{"formula": "non-crystalline In–Ga–Zn oxide with [In]:[Ga]:[Zn] = 1:1:2", "case": "Zn atom (bonded to 3 O; to 4 O without the defect; 3.72 Å from the defect) at an O vacancy holding one H (charge -1; as H on metal; the missing O was bonded to 3 In and 1 Zn; nearest metals Zn at 1.9 Å, In at 2.2 Å, In at 2.6 Å, In at 3.1 Å and Zn at 3.7 Å)", "xc": "r2SCAN meta-GGA", "remark": "such values missed their lab check; a learned potential made the glass; metals trap two of the electrons, and in HSE06 such forms are almost never as stable as charge +1; includes a lasting rearrangement of the glass", "⁶⁷Zn quadrupole coupling constant (C_Q) [MHz]": 42.4, "quadrupolar asymmetry parameter η_Q": 0.63}
{"formula": "amorphous In-Ga-Zn oxide (In:Ga:Zn = 1:2:1)", "case": "Zn atom (bonded to 4 O; 3.73 Å from the defect) at an O vacancy (charge +2; the missing O was bonded to 1 In and 2 Ga; nearest metals In at 1.8 Å, Ga at 1.9 Å, Ga at 2.2 Å, Ga at 3.5 Å and Zn at 3.7 Å)", "xc": "HSE06 on r2SCAN geometries", "remark": "such values missed their lab check; a learned potential made the glass; includes a lasting rearrangement of the glass", "⁶⁷Zn quadrupole coupling constant (C_Q) [MHz]": 35.0}
{"formula": "non-crystalline In-Zn oxide of metal composition In:Zn = 1:5", "case": "Zn atom (bonded to 4 O at 1.94 to 1.98 Å) (the higher in coupling of 2 such), defect-free, quenched sample 1", "xc": "r2SCAN meta-GGA", "remark": "such values missed their lab check; a learned potential made the glass", "⁶⁷Zn quadrupole coupling constant (C_Q) [MHz]": 11.6, "quadrupolar asymmetry parameter η_Q": 0.39}
{"formula": "InGaZnO4 (amorphous, low density, 5.53 g/cm³)", "case": "Zn atom (neighbours O at 1.89, 1.97 and 2.02 Å; H at 1.65 Å; nearest metal Ga at 3.16 Å; 1.65 Å from the defect) at interstitial H (charge -1; as H on metal; nearest metals Zn at 1.7 Å, In at 1.9 Å, Ga at 3.1 Å, Ga at 3.4 Å and Zn at 3.4 Å)", "xc": "LAK on r2SCAN geometries", "remark": "such values missed their lab check; a learned potential made the glass; usually not the lowest form at this charge", "⁶⁷Zn quadrupole coupling constant (C_Q) [MHz]": 14.7, "quadrupolar asymmetry parameter η_Q": 0.71}
{"formula": "amorphous In-Zn oxide (In:Zn = 1:3)", "case": "Zn atom (bonded to 4 O; to 5 O without the defect; 3.48 Å from the defect) at interstitial H (charge +1; as a hydroxyl; nearest metals Zn at 2.3 Å, In at 2.7 Å, Zn at 2.7 Å, Zn at 2.8 Å and In at 2.8 Å)", "xc": "HSE06 on r2SCAN geometries", "remark": "such values missed their lab check; a learned potential made the glass", "⁶⁷Zn quadrupole coupling constant (C_Q) [MHz]": 40.3}
{"formula": "amorphous In-Ga-Zn oxide (In:Ga:Zn = 3:1:2)", "case": "Zn atom (bonded to 4 O; 3.55 Å from the defect) at an O vacancy (charge +2; the missing O was bonded to 3 In; nearest metals In at 2.1 Å, In at 2.2 Å, In at 2.6 Å, In at 2.7 Å and Zn at 3.6 Å)", "xc": "LAK on r2SCAN geometries", "remark": "such values missed their lab check; a learned potential made the glass", "⁶⁷Zn quadrupole coupling constant (C_Q) [MHz]": 24.9}
{"formula": "non-crystalline In-Zn oxide of metal composition In:Zn = 1:1", "case": "Zn atom (bonded to 4 O at 1.93 to 2.01 Å) (the higher in coupling of 2 such), defect-free, quenched sample 2", "xc": "LAK on r2SCAN geometries", "remark": "such values missed their lab check; a learned potential made the glass", "⁶⁷Zn quadrupole coupling constant (C_Q) [MHz]": 19.7}
{"formula": "non-crystalline In–Ga–Zn oxide with [In]:[Ga]:[Zn] = 1:3:6", "case": "Zn atom (bonded to 4 O; to 5 O without the defect; 3.99 Å from the defect) at interstitial H (charge -1; as a hydroxyl; nearest metals Ga at 2.3 Å, Zn at 2.4 Å, Zn at 2.7 Å, Zn at 2.8 Å and In at 3.0 Å)", "xc": "r2SCAN meta-GGA", "remark": "such values missed their lab check; a learned potential made the glass; metals trap two of the electrons, and in HSE06 such forms are almost never as stable as charge +1", "⁶⁷Zn quadrupole coupling constant (C_Q) [MHz]": -18.1, "quadrupolar asymmetry parameter η_Q": 0.58}